Simulation summary

With PBEsol, we obtain for diffusion of the Al_Nb-V_Nb complex in bcc Nb (path: the lowest for long-range travel) (remark: a rival form or path lies close; an unconfirmed saddle; this method missed its lab check) a lowest principal component of the activation elastic dipole tensor, transition state minus the orientation average of the ground state (positive if the crystal expands) of -1.7 eV, a middle eigenvalue of ΔP = P_saddle − ⟨P_ground state⟩, with ⟨ ⟩ the average over orientations (positive for lattice expansion) of 3.4 eV and a max. principal value of the migration dipole tensor, transition state minus orientational average of the ground state (> 0 for expansion) of 3.4 eV.
With r2SCAN, we obtain for interstitial bromine (Br_i) diffusion in HfZrO4 (No. 7) (an ordered alloy, path: the lowest for long-range travel along one line, charge +1) (remark: a rival form or path lies close; not checked against measurements) a lowest principal component of the activation elastic dipole tensor, transition state minus the orientation average of the ground state (positive if the crystal expands) of -15.0 eV, a middle eigenvalue of ΔP = P_saddle − ⟨P_ground state⟩, with ⟨ ⟩ the average over orientations (positive for lattice expansion) of -7.1 eV and a max. principal value of the migration dipole tensor, transition state minus orientational average of the ground state (> 0 for expansion) of 16.5 eV.
With r2SCAN, we obtain for interstitial aluminum (Al_i) diffusion in cubic diamond (C) (path: the lowest for long-range travel, charge +3) (remark: this method missed its lab check) a lowest principal component of the activation elastic dipole tensor, transition state minus the orientation average of the ground state (positive if the crystal expands) of -19.2 eV, a middle eigenvalue of ΔP = P_saddle − ⟨P_ground state⟩, with ⟨ ⟩ the average over orientations (positive for lattice expansion) of 16.2 eV and a max. principal value of the migration dipole tensor, transition state minus orientational average of the ground state (> 0 for expansion) of 16.2 eV.
Calculations on interstitial lithium (Li_i) diffusion in sapphire (Al2O3) (path: the lowest for long-range travel within one plane, charge +1) with HSE06 (remark: a rival form or path lies close; not checked against measurements) yield a lowest principal component of the activation elastic dipole tensor, transition state minus the orientation average of the ground state (positive if the crystal expands) of 5.7 eV, a middle eigenvalue of ΔP = P_saddle − ⟨P_ground state⟩, with ⟨ ⟩ the average over orientations (positive for lattice expansion) of 9.3 eV and a max. principal value of the migration dipole tensor, transition state minus orientational average of the ground state (> 0 for expansion) of 15.3 eV.